DFT results

Crystal	Symmetry	Method	Remark	Mixing energy relative to CuHg2AlS4 and CuHg2AlSe4 in the I-42m structure [meV per atom]
CuHg2AlSe2S2	Fmm2	LDA	doubtful: it includes the strain energy of another functional's geometry	6.744